DFT results

## RhNaK2F6 (Fm-3m), Ru atom occupying a Rh lattice site, sublattice concentration 1/4
vdW-DF2 results
computed largest energy gap near the Fermi level: 1.040 eV
computed electronic gap between occupied and empty levels: 0.000 eV

## Ag2CsBr3 (Cmcm)
rev-vdW-DF2 results
remark: doubtful: it includes the strain energy of another functional's geometry
formation energy from the elements: -1.00 eV per atom

## Al2ZnW(100) surface (I-4m2), 9.2 Å thick layer
HSEsol results
density of states within about 0.2 eV of the Fermi energy: 0.235 states/eV per atom

## Mg2Sn2GeO8 (C2/m), Ga substituting for Sn, 1 in 4
OFR2 results
remark: doubtful: it includes the strain energy of another functional's geometry
energy of substitution: 1.07 eV

## ordered Cs0.6Rb0.4I, slab cut parallel to the (100) plane, t_film ≈ 8 Å, surface ∥ parent {211}_cubic
sX-LDA results
valence band maximum below the vacuum level: 5.27 eV

## ordered Hf0.5Ti2.5NbN4 (I4/mmm)
AM05 results
remark: doubtful: it includes the strain energy of another functional's geometry
formation energy from the elements: -1.86 eV per atom

## InIrHf (P-62m)
vdW-DF3-opt1 results
remark: doubtful: it includes the strain energy of another functional's geometry
formation energy from the elements: -0.61 eV per atom

## Ti2Ge (P31m), Zn atom occupying a Ge lattice site (site 1 of 2), sublattice concentration 1/9
DFT (r2SCAN) results
cell length a: 6.957 Å
lattice constant c: 3.487 Å
average distance from the dopant site to its 9 nearest neighbors: 2.608 Å
relative change in volume per atom: -0.037 %

## ordered In0.5Al0.5P0.25As0.75(11-20) surface (P3m1), 4.1 Å thick layer
hybrid DFT (HSE06) results
specific surface energy: 0.47 J/m2

## ordered Sn0.25Ge0.375Si0.375 (Amm2), neutral Ge-on-Sn antisite defect, 32-site supercell
DFT (r2SCAN) results
average nearest-neighbor outward relaxation at the defect site: -0.131 Å
largest displacement magnitude among host-lattice atoms: 0.137 Å

## AgCuZn2 (I-4m2), (100) surface, 5.6 Å film
SCAN+rVV10 results
remark: doubtful: it includes the strain energy of another functional's geometry
specific surface energy: 1.45 J/m2

## Hf2ZrTiN4 (R-3m)
hybrid DFT (HSE06) results
computed E_gap: 0.00 eV

## Y6PAs5 (C2/m), neutral As vacancy (site 2 of 3), 36-atom cell, μi = μi(pure element)
TM results
remark: doubtful: it includes the strain energy of another functional's geometry
formation energy E_f: 3.39 eV

## Al2Ta3C(001) surface (P4132), 3.5 Å thick layer
DFT (r2SCAN) results
specific surface energy: 3.01 J/m2

## Rh4Pd (Immm), (001) surface, 13.5 Å film
r2SCAN+D3(BJ) results
density of states within about 0.2 eV of the Fermi energy: 1.610 states/eV per atom

## Ga3Sr3Si2SbO14 (P321), In atom occupying a Ga lattice site, sublattice concentration 1/6
hybrid DFT (HSE06) results
energy of substitution: 1.35 eV

## MoNiCu2 (P4mm), (110) surface, 5.5 Å film
DFT (r2SCAN) results
remark: doubtful
density of states within about 0.2 eV of the Fermi energy: 0.948 states/eV per atom

## PdIr2Ti3(101) surface (P4/mmm), 11.1 Å thick layer
DFT (r2SCAN) results
work function Φ: 4.15 eV

## Al2In4P3Sb3 (R3)
PET-OMAD-S (machine-learned potential) results
VRH shear modulus G: 21.68 GPa
polycrystalline Young's modulus (Hill): 57.34 GPa
elastic constant C11: 80.03 GPa
elastic constant C12: 40.49 GPa
elastic constant C13: 34.06 GPa
elastic constant C33: 109.9 GPa

## CoGeO3(001) surface (C2/c), 9.9 Å thick layer
PBEsol+DMFT results
maximum long-time d-shell magnetic moment in the paramagnetic phase: 2.903 μ_B
largest instantaneous d-shell magnetic moment: 2.923 μ_B

## AlPt3Sc2 (R-3m), neutral Sc-on-Al antisite defect, 24-site supercell
DFT (r2SCAN) results
average nearest-neighbor outward relaxation at the defect site: 0.049 Å
largest displacement magnitude among host-lattice atoms: 0.057 Å

## ZrPt6Al (P4/mmm), neutral Pt-on-Zr antisite, 32-atom cell, from the pure elements
DFT (r2SCAN) results
formation energy E_f: 5.09 eV

## α-V2O5 (Pmmn), P substituting for O (2-fold site), 10% P
DFT (PBEsol) results
computed electronic gap between occupied and empty levels: 0.051 eV

## VPtS2Se2 (C2/m)
HSE06+D3(BJ) results
highest spin moment of any atom: 1.344 μ_B